Simulation summary

At the r2SCAN level, Sn$_2$AlLiF$_{12}$ [P$\bar{3}$1c, #163] shows an energy of the self-trapped hole level above the valence band maximum of 3.74 eV, a self-trapping energy for holes of 1.55 eV and a hole polaron hopping barrier of 0.04 eV.
According to r2SCAN, β-Zn2V2O7 [C2/m] has an energy of the self-trapped hole level above the valence band maximum of 1.73 eV, a self-trapping energy for holes of 0.33 eV and an O-centered hole polaron level depth of 1.73 eV.
According to r2SCAN, Ta$_4$Cu$_2$O$_{11}$ [C2/c, #15] has an energy of the self-trapped hole level above the valence band maximum of 0.40 eV and a self-trapping energy for holes of 0.11 eV.
At the r2SCAN+rVV10 level, TiGeF$_6$ [P$\bar{1}$, #2] shows an energy of the self-trapped hole level above the valence band maximum of 3.13 eV and a self-trapping energy for holes of 1.51 eV.